Compound	Symmetry	System	Functional	Remark	Result
(10-11) Ir4Rh surface	R-3m	d_slab = 9.3 Å	HSE06	-	WF 5.3 eV
Ba3In2O4S2	I4/mmm	neutral S vacancy, 33-atom cell, from the pure elements	LDA	doubtful: it includes the strain energy of another functional's geometry	formation energy E_f 2.6 eV